Simulation summary

cubic C [Fd3̄m], substitutional N impurity adjacent to a substitutional O impurity (NC–OC), charge 0, spin 1/2, about Cs symmetry, nucleus: C with 3 C at 1.47 to 1.49 Å, with the most spin by PBEsol on HSE06 geometries → ¹³C Fermi contact term a 129 MHz, anisotropic ¹³C HFC A_aniso (A∥ = A_iso + 2A_aniso) 69.0 MHz, spin-up minus spin-down electron count in the atom's Voronoi cell 0.579 electrons
initially bare Au(100), after adsorbing 23.8 F per nm², 1.34 nm² cell by r2SCAN+rVV10 (remark: a rebuilt layer, which a real surface needn't reach) → mean Bader charge of lifted surface Au bonded to 4 F from the added atoms, before modification -0.05 e, final mean Bader charge on lifted surface Au with 4 bonds to added F 1.54 e, Au–Au distance prior to modification, averaged over the intact back bonds of a lifted surface Au that ends up bound to 4 added F 2.900 Å, mean length after the modification step of the back bonds to gold that remain intact, at a lifted surface gold atom bonded to 4 of the added fluorine atoms 3.587 Å
cubic GaAs [F4̄3m], germanium on the arsenic site at the undissociated screw dislocation, Burgers vector 1/2⟨110⟩, line along ⟨110⟩, core structure: glide set, reconstructed with a double period, one defect per 16.0 Å of line by r2SCAN (remark: not checked against measurements) → charge transition level ε(+1/-1) at the dislocation core, relative to the bulk VBM 0.19 eV
interstitial O in amorphous In-Zn oxide (In:Zn = 1:3), at a site where it rests at charge 0 as a peroxide ion, with O bonded to Zn at 1.98 Å, Zn at 2.04 Å, Zn at 2.42 Å, and O bonded to Zn at 1.98 Å, Zn at 2.04 Å, Fermi level at the conduction band minimum, against ½O2 by HSE06 (relaxed in HSE06) (remark: a learned potential made the glass; not checked against measurements, and a related check on crystals missed; one site in one model; includes a lasting rearrangement of the glass) → charged-state formation energy (q = -1) 0.59 eV, charged-state formation energy (q = -2) -0.46 eV